{"formula": "MgCdSSe", "sg": "Pm", "case": "Cl substituting for S (next to 3 Cd and 1 Mg), 1 in 8", "xc": "r²SCAN", "cell parameter a [Å]": 5.934, "b lattice parameter [Å]": 4.203, "c [Å]": 8.400, "doped-site bond distance d_avg, averaged over the 4 nearest neighbours [Å]": 2.750, "volume change per atom [%]": 1.995}
{"formula": "(100)-oriented Ta2Co surface", "sg": "No. 140", "case": "d_slab = 9.1 Å", "xc": "r²SCAN", "calculated band gap [eV]": 0.0, "experiment": "bulk Ta2Co (C16, I4/mcm): band gap 0 eV (a metal, no gap)"}
{"formula": "BaPdPb3", "sg": "No. 42", "xc": "HSE", "D(E) averaged from about 0.4 eV below to about 0.4 eV above EF [states/eV per atom]": 0.338}
{"formula": "YB4", "sg": "P4/mbm", "case": "Mo substituting for Y, 1 in 8", "xc": "r²SCAN", "cell parameter a [Å]": 7.075, "c [Å]": 4.007, "doped-site bond distance d_avg, averaged over the 18 nearest neighbours [Å]": 2.832, "volume change per atom [%]": -1.071}
{"formula": "InAl2B2As5", "sg": "No. 8", "case": "Pb dopant on an Al site (Pb_{Al}) (site 2 of 2), site fraction 1/6", "xc": "HSE", "ΔE_sub [eV]": 2.9}
{"formula": "(101)-oriented BaMn2Ge2 surface", "sg": "No. 139", "case": "d_slab = 3.8 Å", "xc": "HSE", "remark": "doubtful: it includes the strain energy of another functional's geometry", "surface energy per unit area [J/m^2]": 0.8}
{"formula": "Cr3CoTe8", "sg": "No. 12", "case": "2D slab, 1 monolayer", "xc": "HSE12s", "E_vac − EF [eV]": 5.8}
{"formula": "V3W2Mo3", "sg": "Immm", "case": "(100) surface, 6.1 Å film", "xc": "HSE", "D(E) averaged from about 0.2 eV below to about 0.2 eV above EF [states/eV per atom]": 0.588}
{"formula": "AgLiMnAsTe4", "sg": "I-4", "xc": "HSE", "magnetic moment per atom [μB per atom]": 0.5}
{"formula": "V4InAlC2", "sg": "No. 187", "xc": "r²SCAN", "volume [Å³ per atom]": 13}
{"formula": "W3MoS5Te3", "sg": "No. 6", "case": "neutral Te vacancy (V_{Te}) (site 2 of 3), cell size N_atoms = 24", "xc": "TM", "calculated electronic gap between occupied and empty levels [eV]": 0.000}
{"formula": "(10-10)-oriented MgYAu2 surface", "sg": "No. 194", "case": "d_slab = 4.0 Å", "xc": "GGA-PBEsol", "surface energy per unit area [J/m^2]": 1.5}
{"formula": "Sr3CaS4", "sg": "No. 123", "xc": "AM05", "calculated min. direct gap [eV]": 2.437}
{"formula": "RbNaHg2Br6", "sg": "R-3", "case": "Ag substituting for Hg, 1 in 8", "xc": "PBEsol+D3(BJ)", "calculated largest energy gap near the Fermi level [eV]": 1.794, "calculated electronic gap between occupied and empty levels [eV]": 0.000}
{"formula": "(110)-oriented MnO2 surface", "sg": "No. 87", "case": "d_slab = 6.9 Å", "xc": "PBEsol+DMFT", "remark": "not the ground state", "largest persistent d-electron local moment in the paramagnet [μB]": 2.909, "max. instantaneous d moment [μB]": 3.111}
{"formula": "HfTeSe4", "sg": "No. 12", "case": "2D slab, 3 monolayers", "xc": "optB88-vdW", "ionization potential (IP) [eV]": 5.7}
{"formula": "W4ReMo3Sn4", "sg": "No. 38", "xc": "GGA-PBEsol", "D(E) averaged from about 0.4 eV below to about 0.4 eV above EF [states/eV per atom]": 0.429, "Hill shear modulus [GPa]": 89.97, "isotropic Young's modulus in the Voigt–Reuss–Hill (VRH) scheme [GPa]": 229.2, "ω_max(Γ) of the simulation cell [cm-1]": 250.8, "formation energy referenced to the I4/mmm phases of WMoSn and WReSn [meV/atom]": -7.578, "Poisson's ratio (Hill)": 0.274}
{"formula": "(110)-oriented LaZnAl surface", "sg": "No. 12", "case": "d_slab = 15.8 Å", "xc": "HSE", "D(E) averaged from about 0.2 eV below to about 0.2 eV above EF [states/eV per atom]": 0.416}
{"formula": "LiMgWPd9", "sg": "I4/mmm", "xc": "r²SCAN+SOC", "volume [Å³ per atom]": 15}
{"formula": "ScTiCo4Ga6", "sg": "Amm2", "xc": "HSE", "volume [Å³ per atom]": 14}
{"formula": "Ca2Ta2O7", "sg": "Fd-3m", "case": "Se substituting for O (next to 2 Ta), 1 in 28", "xc": "DFT-LDA", "remark": "doubtful: it includes the strain energy of another functional's geometry", "ΔE_sub [eV]": 6.4}
{"formula": "Sc2SiSe", "sg": "Cmcm", "case": "(001) surface, 3.7 Å film", "xc": "r²SCAN", "D(E) averaged from about 0.2 eV below to about 0.2 eV above EF [states/eV per atom]": 1.103}
{"formula": "(100)-oriented BeZn3Te4 surface", "sg": "No. 121", "case": "d_slab = 14.9 Å", "xc": "r²SCAN", "EA [eV]": 4.4}
{"formula": "TaMoReS6", "sg": "No. 8", "xc": "PET-OMAD-S+D3(BJ) (machine-learned potential)", "incompressibility [GPa]": 73}
{"formula": "Sr4PSe2", "sg": "Cmcm", "case": "Te substituting for P, 1 in 6", "xc": "TM", "remark": "doubtful: it includes the strain energy of another functional's geometry", "ΔE_sub [eV]": -0.6}
{"formula": "Rb3WO3F3", "sg": "No. 146", "case": "P dopant on an O site (P_{O}), site fraction 1/9", "xc": "optB88-vdW", "net spin magnetic moment per cell [μB]": 1, "largest single-site spin moment (m_max) [μB]": 0.717}
{"formula": "(010)-oriented WRhPt3Ni surface", "sg": "No. 63", "case": "d_slab = 14.0 Å", "xc": "r²SCAN", "D(E) averaged from about 0.2 eV below to about 0.2 eV above EF [states/eV per atom]": 1.020}
{"formula": "As2S2Se", "sg": "No. 14", "case": "2D slab, 2 monolayers", "xc": "rMGGAC", "ionization potential (IP) [eV]": 6.0}
{"formula": "Ti4IrRh", "sg": "P4/mmm", "case": "(101) surface, 8.7 Å film", "xc": "HSEsol+SOC", "E_vac − EF [eV]": 3.4}
{"formula": "Nb5Fe", "sg": "No. 123", "case": "Ni dopant on a Fe site (Ni_{Fe}), site fraction 1/4", "xc": "GGA-PBEsol", "D(E) averaged from about 0.4 eV below to about 0.4 eV above EF [states/eV per atom]": 1.039, "spin polarization around the Fermi energy [%]": 3.71, "net spin magnetic moment per cell [μB]": 1.147, "largest single-site spin moment (m_max) [μB]": 1.072}
{"formula": "CsNaHgTe2", "sg": "No. 119", "xc": "r²SCAN", "electron effective mass [mₑ]": 0.14}
{"formula": "LaSe2", "sg": "No. 12", "case": "As dopant on a Se site (As_{Se}) (4-fold site), site fraction 1/20", "xc": "GGA-PBEsol", "cell parameter a [Å]": 7.205, "b lattice parameter [Å]": 13.68, "c [Å]": 4.279, "doped-site bond distance d_avg, averaged over the 4 nearest neighbours [Å]": 2.996, "volume change per atom [%]": -0.085}